First-principles data

Formula & Case & Theory & Remark & Average ion-clamped dielectric constant ε$_{∞}$ \\
\hline
V,N-codoped t-HfO$_{2}$ (P42/nmc) with 12.5% V on the cation sublattice and 6.25% N on the anion sublattice & fully relaxed, single Hf$_{28}$V$_{4}$O$_{60}$N$_{4}$ SQS & PBEsol & not checked against measurements; the tetragonal cell is distorted, and is tetragonal only on average & 5.66 \\
Sr,Nb-codoped polar orthorhombic ZrO$_{2}$ (Pca2₁) with 3.12% Sr and 6.25% Nb on the cation sites & fully relaxed, single Zr$_{29}$Nb$_{2}$SrO$_{64}$ SQS & HSE06 & not checked against measurements & 4.72 \\
Sc,W-codoped polar orthorhombic ZrO$_{2}$ (Pca2₁) with 6.25% Sc and 3.12% W on the cation sites & fully relaxed, single Zr$_{29}$Sc$_{2}$WO$_{64}$ SQS & PBEsol & not checked against measurements & 5.57 \\
Sc,P-codoped polar orthorhombic HfO$_{2}$ (Pca2₁) with 6.25% Sc and 6.25% P on the cation sites & fully relaxed, single Hf$_{28}$Sc$_{2}$P$_{2}$O$_{64}$ SQS & HSE06 & not checked against measurements & 4.28 \\
Al,Ti-codoped t-Hf$_{0.5}$Zr$_{0.5}$O$_{2}$ (P42/nmc) with 6.25% Al and 3.12% Ti on the cation sublattice and 1.56% of O sites vacant for charge compensation & fully relaxed, single Zr$_{15}$Hf$_{14}$Al$_{2}$TiO$_{63}$ SQS & r²SCAN & not checked against measurements; the tetragonal cell is distorted, and is tetragonal only on average & 4.79 \\
tetragonal P42/nmc HfO$_{2}$ with Mg and Mo substituting 3.12% and 3.12% of the cations, respectively & fully relaxed, single Hf$_{30}$MgMoO$_{64}$ SQS & LDA & not checked against measurements; the cell is held, and may deform if free & 5.26 \\
Pr-doped tetragonal (P42/nmc) Hf$_{0.5}$Zr$_{0.5}$O$_{2}$ with Pr on 12.5% of cation sites and compensating vacancies on 3.12% of O sites & fully relaxed, single Hf$_{14}$Zr$_{14}$Pr$_{4}$O$_{62}$ SQS & PBEsol & not checked against measurements; the tetragonal cell is distorted, and is tetragonal only on average & 5.28 \\
Ba,Nb-codoped polar orthorhombic ZrO$_{2}$ (Pca2₁) with 6.25% Ba and 12.5% Nb on the cation sites & fully relaxed, single Zr$_{26}$Nb$_{4}$Ba$_{2}$O$_{64}$ SQS & r²SCAN & not checked against measurements & 5.19 \\
cation–anion codoped Pca2₁ Hf$_{0.5}$Zr$_{0.5}$O$_{2}$ (Ta on 12.5% of cation sites, N on 6.25% of anion sites) & fully relaxed, single Hf$_{14}$Zr$_{14}$Ta$_{4}$O$_{60}$N$_{4}$ SQS & r2SCAN+rVV10 & not checked against measurements & 5.24 \\
HfO$_{2}$ (tetragonal, P42/nmc) with [Y] = 6.25% of cation sites, compensating [V_O] = 1.56% of O sites and the dopants filling consecutive cation planes normal to the FE-phase b axis one by one & unstrained Hf$_{30}$Y$_{2}$O$_{63}$ supercell & r²SCAN & not checked against measurements; the tetragonal cell is distorted, and is tetragonal only on average; the cell is held, and may deform if free & 4.66 \\
Ga,V-codoped polar orthorhombic HfO$_{2}$ (Pca2₁) with 9.38% Ga and 9.38% V on the cation sites & fully relaxed, single Hf$_{26}$Ga$_{3}$V$_{3}$O$_{64}$ SQS & PBEsol & not checked against measurements & 5.49 \\
tetragonal (P42/nmc) ZrO2 with La on 6.25% of the cation sites, Sc on 6.25% of the cation sites and compensating vacancies on 3.12% of the O sites & stress-free, one quasi-random Zr28La2Sc2O62 cell & HSE06 & not checked against measurements; the tetragonal cell is distorted, and is tetragonal only on average; the cell is held, and may deform if free & 4.63 \\
polar orthorhombic (Pca21) Hf0.5Zr0.5O2 with Y on 12.5% of the cation sites and F on 6.25% of the anion sites & stress-free, one quasi-random Hf14Zr14Y4O60F4 cell & r2SCAN+rVV10 & not checked against measurements & 4.65 \\
polar orthorhombic (Pca21) Hf0.75Zr0.25O2 with Mg on 6.25% of the cation sites and compensating vacancies on 3.12% of the O sites & stress-free, one quasi-random Hf23Zr7Mg2O62 cell & PBEsol & not checked against measurements & 5.06 \\
Ba-doped tetragonal (P42/nmc) Hf$_{0.75}$Zr$_{0.25}$O$_{2}$ with Ba on 6.25% of cation sites and compensating vacancies on 3.12% of O sites & fully relaxed, single Hf$_{23}$Zr$_{7}$Ba$_{2}$O$_{62}$ SQS & HSE06 & not checked against measurements; the tetragonal cell is distorted, and is tetragonal only on average & 4.42 \\
Hf$_{0.75}$Zr$_{0.25}$O$_{2}$ (polar orthorhombic Pca2₁) doped with Gd on 12.5% of the cation sublattice and charge-balanced by vacancies on 3.12% of O sites & fully relaxed, single Hf$_{21}$Zr$_{7}$Gd$_{4}$O$_{62}$ SQS & HSE06 & not checked against measurements & 4.37 \\